## Ag/ZrN(100) (single adatom, bare surface)
rev-vdW-DF2 results
remark: the same calculation in r2SCAN+rVV10 missed its lab check on barriers; the program warned about an electronic state
adatom migration barrier for hopping in the most favorable direction: 0.076 eV

## a-GaZnO (Ga:Zn = 1:5), O atom (bonded to 4 Zn; 2.62 Å from the defect) at interstitial H (charge +1; as a hydroxyl; nearest metals Zn at 2.4 Å, Zn at 2.4 Å, Zn at 2.5 Å, Zn at 2.6 Å and Zn at 2.8 Å)
r²SCAN results
remark: such values missed their lab check; a learned potential made the glass; includes a lasting rearrangement of the glass
C_Q(¹⁷O): 2.27 MHz
electric-field-gradient (EFG) asymmetry η: 0.57

## the aqueous cleavage of the Ge-O bond of Ge(OH)3-OSiH3 (a cluster model of SiGe's oxide) by HF, 1 further explicit water, etchant at 1 mol/L, associative path
ωB97M-V/C-PCM//B3LYP-D4 results
remark: this method missed its lab check; the change with temperature is unreliable
log₁₀(k_TST/s⁻¹) per bond (80 °C, [etchant] = 1 M): 4.9

## N2H4* → NH2NH* + H* on acac-precovered Ir(211) (1.6 acac/nm²), 1.82 nm² cell, acac: acetylacetonate
RPBE//rev-vdW-DF2 results
remark: the layer rearranges into a higher form than its reference, and a lower one may exist; the layer has a lower arrangement that the search missed; the layer rearranges into a lower form than its reference; the search may have missed a lower arrangement of the layer
activation energy from the adsorbed reactant: 0.86 eV
reverse activation barrier from the separately adsorbed products: 1.22 eV

## dissociation of [VO(C6H7O7)(OH)(H2O)]⁺ into [VO(C6H6O7)(OH)(H2O)] and H⁺ in aqueous solution, ligand, in any protonation state: citrate
LC-ωPBE-D3(BJ)/SMD//B3LYP-D4 with no outer waters and a literature proton hydration energy results
remark: the same calculation in ωB97M-V/SMD missed its lab check; the method's mean absolute error on like measurements is 4.1 log units
ionisation constant pKa at 25 °C: -4.7

## beta-Ga2O3 (C2/m), Re on Ga's site, charge +2, spin 1, on the Ga site with 6 O at a mean 2.00 Å, about C1 symmetry, nucleus: Ga with 4 O at 1.82 to 1.87 Å, 3.4 Å from the atom with the most spin
DD-PBE0 on HSE06 geometries results
CQ(⁶⁹Ga): 20.8 MHz
Voronoi spin population of the atom: 0.006 electrons

## O2* → 2 O* on Cl-precovered Rh(211) (5.6 Cl/nm²), in-plane cell area 1.07 nm²
harmonic transition-state theory on optB88-vdW//rev-vdW-DF2 results
remark: the same calculation in rev-vdW-DF2 missed its lab check on clean surfaces' barriers; any barrier to entering the layer is left out; the saddle is mainly another motion than the bond's breaking
log10 of the probability of reaction per impinging gas molecule at 300 °C, provided the layer does not block it: 0.0

## Co (Fm-3m, No. 225), (11 -1 1) free surface, off-cut from (100), not reconstructed
RPBE on rescaled PBEsol geometries results
remark: not checked against measurements
surface energy: 2.26 J m-2

## bare Ru(0001) surface, O atom (bonded to H and C, and to Ru of the surface; donating an H bond to O) of intact adsorbed 2,2,6,6-tetramethyl-3,5-heptanedione (enol), θ = 0.63 nm⁻²
r2SCAN on r2SCAN+rVV10 geometries results
net Bader charge of the oxygen atom in the ground state: -1.18 e
Bader charge on core-ionised O, counting the hole's positive charge: -0.77 e
Bader electron gain ΔN of the adsorbate in response to core ionization (overestimates the transferred charge): 0.68

## wurtzite GaN (P63mc), As on N's site next to interstitial N, net spin 1 μB at charge +2 and 0 μB at charge +1
HISS results
remark: it has rearranged away from the named sites; one charge is never the lowest (negative U); the pair isn't bound at some charges; such values missed their lab check
relaxation energy in charge state +2, from the equilibrium geometry of charge state +1: 0.65 eV
S (q = +2, from the q = +1 geometry): 16
effective phonon frequency ħΩ for charge state +2 in the +2/+1 configuration coordinate diagram: 34 meV
relaxation energy in charge state +1, from the equilibrium geometry of charge state +2: 0.69 eV
S (q = +1, from the q = +2 geometry): 18
effective phonon frequency ħΩ for charge state +1 in the +2/+1 configuration coordinate diagram: 34 meV

## wurtzite AlN, vanadium incorporated on the Al sublattice, charge +1, spin 1/2, about Cs symmetry, nucleus: V with 4 N at 1.87 to 1.91 Å, part of the defect and with the most spin
r2SCAN on HSE06 geometries results
remark: sensitive to the k-mesh
Voronoi spin population of the atom: 0.954 electrons

## oxidation of the Si-Si bond in the silicon cluster model SiH2(SiH3)-SiH3 by aqueous H2O2/HCl, one-step oxidation by 1 molar preassociated etchant with 3 added explicit waters
ωB97M-V/C-PCM//B3LYP-D4 results
remark: this method missed its lab check; the change with temperature is unreliable
lg(k/s⁻¹) per bond from Eyring theory at 80 °C and c(preassociated etchant) = 1 mol/L: -9.2

## gaseous RhF2Cl, name: chlorodifluororhodium
binary-encounter-Bethe (BEB) theory on G0W0 levels//ωB97X-D3(BJ) results
remark: not checked against measurements
σ_ion (total, electron impact, 12 eV): 0.106 Å²
σ_ion (total, electron impact, 15 eV): 0.937 Å²
σ_ion (total, electron impact, 20 eV): 3.09 Å²
σ_ion (total, electron impact, 30 eV): 6.38 Å²
σ_ion (total, electron impact, 50 eV): 9.44 Å²
σ_ion (total, electron impact, 70 eV): 10.4 Å²

## bare θ-TaN(0001), ending in Ta, Cl atom (bonded to 3 Ta of the surface) of reacted SiMe3Cl (split into C2H6Si (on Ta), CH3 (on Ta) and Cl (on Ta)), coverage 1.12 per nm²
PBEsol ΔSCF on r2SCAN+rVV10 geometries results
remark: its lab check passed, but had no case like this; the surface is metastable, as it has a lower form; other products may be lower
Cl 2p3/2 BE (vs. EF, one-point calibration to experiment): 199.83 eV

## a-InGaO (In:Ga = 1:1), O atom (bonded to 3 In and 1 Ga; 3.84 Å from the defect) at an O vacancy (charge +2; the missing O was bonded to 1 In and 2 Ga; nearest metals Ga at 2.2 Å, Ga at 2.3 Å, In at 2.5 Å, Ga at 2.8 Å and Ga at 3.6 Å)
r²SCAN results
remark: such values missed their lab check; a learned potential made the glass
C_Q(¹⁷O): 2.00 MHz
electric-field-gradient (EFG) asymmetry η: 0.82

## aqueous reaction of water with the HfO2 model cluster Hf(OH)3-OHf(OH)3 that breaks the Hf–O bond, hydrolytic cleavage in neat water with 4 additional explicit waters
ωB97M-V/SMD//B3LYP-D4 results
remark: this method missed its lab check; includes the metal's uptake of water; the metal may hold too few waters; forms with a further bridge, which can be much lower, were left out
relative Gibbs energy of the pre-reactive complex (25 °C, separated reactants as zero): -120.3 kJ/mol
ΔG‡ (Hf–O cleavage, 25 °C, vs. separated reactants): -63.4 kJ/mol
free energy of the product complex with respect to the isolated reactants at 25 °C: -93.3 kJ/mol

## monoclinic HfO2 (P21/c, No. 14), C incorporated on the O sublattice paired with an O vacancy defect, 4-fold Hf-coordinated O site (mean distance 2.20 Å) and 3-fold Hf-coordinated O site (mean distance 2.08 Å), total magnetic moment 0 μB for q = +2 and 1 μB for q = +1, metastable configuration for q = +1
r²SCAN results
remark: it has rearranged away from the named sites; one charge is never the lowest (negative U); one vibration describes it poorly; the host also self-traps holes; such barriers missed their lab check, and real ones can be far lower
classical hole trapping barrier from configuration-coordinate potential energy curves, defect charge +1 before capture: 1.95 eV

## (101) face of α-cristobalite (SiO2) bearing 4.9 single silanols (≡Si–OH) per square nanometre, reaction Zn-O-H* + ZrCl4 → Zn-O-ZrCl3* + HCl (next cycle's ligand exchange; following O-H* + ZnMe2 → O-ZnMe* + CH4 and then O-ZnMe* + H2O → O-Zn(OH)* + CH4; the grafted Zn is bonded to one O and one OH of the surface), in-plane supercell area of 1.63 nm²
r2SCAN+rVV10 results
remark: not checked against measurements
reactant adsorption energy (negative if bound): -1.89 eV
reaction energy from separated reactants to separated products: -0.42 eV
overall reaction energy at the most favourable site found (isolated reactants → isolated products): -0.51 eV
ΔE (separated reactants → adsorbed products, before desorption): -0.91 eV
ΔE_des (gaseous product): 0.49 eV

## WC (P-6m2, No. 187), WC-type crystal, [0001] tensile test, cell otherwise free to relax
r²SCAN results
Cauchy stress at 1% tensile strain: 9.15 GPa
Cauchy stress at 2.5% tensile strain: 22.1 GPa
Cauchy stress at 5% tensile strain: 41.4 GPa
Cauchy stress at 7.5% tensile strain: 57.8 GPa
Cauchy stress at 10% tensile strain: 71.8 GPa
Cauchy stress at 12.5% tensile strain: 83.7 GPa

## reaction MoH2Cp2* → MoHCp2* + H* on Mo(321) precovered with 10.8 O per nm², in-plane cell area 1.67 nm²
harmonic transition-state theory on optB88-vdW//rev-vdW-DF2 results
remark: the same calculation in rev-vdW-DF2 missed its lab check on clean surfaces' barriers; an adsorbate's ring lies on the surface, and has nearly left its metal; an adsorbed state may be short-lived; it may split as it lands; no saddle, as the path falls straight to the products; may be too fast, as any rise to the separated fragments isn't counted
base-10 logarithm of the forward reaction rate constant in s⁻¹ at 200 °C: 12.6
base-10 logarithm of the forward reaction rate constant in s⁻¹ at 300 °C: 12.7
base-10 logarithm of the forward reaction rate constant in s⁻¹ at 400 °C: 12.7

## acetic-acid-assisted wet-etch step in which water cleaves the Si-O bond of SiF3-OSiH3, a cluster representing SiO2, explicit solvation by 3 further H2O, 1 mol dm⁻³ etchant, by an associative mechanism
PBE0-D3(BJ)/SMD//B3LYP-D4 results
remark: this method missed its lab check
relative Gibbs energy of the pre-reactive complex (25 °C, separated reactants as zero): 27.4 kJ/mol
ΔG for forming the first intermediate, an adduct, from the separate reactants at 25 °C: 13.9 kJ/mol
G(TS2) − ΣG(isolated reactants) for the Si–O bond-forming step at 25 °C: 32.9 kJ/mol
relative free energy at 25 °C of the adduct formed as the second intermediate, with the sum of the isolated reactants set to zero: 13.0 kJ/mol
relative free energy of TS3 (2 H transfers, 25 °C, isolated reactants = 0): 24.7 kJ/mol
relative Gibbs energy of intermediate 3 (adduct, 25 °C, separated reactants = 0): 25.7 kJ/mol

## Ta (P42/mnm, No. 136), H at an interstitial site, p(H2) = 1 bar, compound formation neglected
r²SCAN results
remark: beyond the dilute limit, so only a formal value
log10 of the equilibrium concentration of dissolved H in atoms per host atom at 100 °C: 4.1
log10 of the equilibrium concentration of dissolved H in atoms per host atom at 400 °C: 0.5
log10 of the equilibrium concentration of dissolved H in atoms per host atom at 800 °C: -1.1

## 2H-MoS2 (P63/mmc), interstitial H, net spin 1 μB at charge 0 and 0 μB at charge -1
DD-r2SCAN results
remark: such values missed their lab check
PL band width W(0 K) for hole capture by the -1 state: 0.10 eV

## gaseous W(N2), name: (dinitrogen)tungsten
binary-encounter-Bethe (BEB) theory on G0W0 levels//ωB97X-D3(BJ) results
remark: not checked against measurements; a ground state's spin is unsure
σ_ion (total, electron impact, 50 eV): 10.6 Å²
σ_ion (total, electron impact, 70 eV): 10.6 Å²
σ_ion (total, electron impact, 100 eV): 10.0 Å²
σ_ion (total, electron impact, 200 eV): 7.75 Å²
σ_ion (total, electron impact, 500 eV): 4.51 Å²
σ_ion (total, electron impact, 1000 eV): 2.72 Å²